Task: estimate the r2SCAN with HSE06 band edges result for Zr2Pd on GaN(000-1) (remark: this method failed its lab check).
Answer: electron barrier 0.38 eV and hole barrier 2.77 eV

Task: estimate the r2SCAN with hybrid band edges result for amorphous Ta0.9Sm0.1O2.4 on monolayer WS2 (remark: a learned potential made the glass; this method failed its lab check; 4f levels left out).
Answer: electron barrier 0.81 eV and hole barrier 2.774 eV

Task: estimate the r2SCAN+rVV10 with HSE06 band edges result for the LaPt2(111)/ZnO2H2(010) contact (remark: this method failed a lab check: a barrier's change between two metals on one substrate).
Answer: electron barrier 0.25 eV and hole barrier 4.67 eV

Task: estimate the r2SCAN+rVV10 result for Ba3SiO5(112) on an InS(100) substrate.
Answer: work of separation 0.48 J/m², shortest distance across 2.01 Å and interface dipole -2.46 eV

Task: estimate the r2SCAN+rVV10 result for Pt2Si(101) on a Pa(101) substrate.
Answer: work of separation 3.60 J/m², shortest distance across 2.67 Å and contact potential 1.41 eV

Task: estimate the r²SCAN result for a film of MgAg on Si(001).
Answer: interface energy 0.92 J/m²

Q: What does r2SCAN+rVV10 give for PbSe(100) on an Ar(111) substrate?
A: The work of separation is 0.16 J/m², the shortest distance across is 3.95 Å and the interface dipole is 0.15 eV.

Q: What does r2SCAN+rVV10 give for SmRh(100) on a Bi2Al4O9(001) substrate?
A: The shortest distance across is 2.19 Å and the interface dipole is 0.37 eV.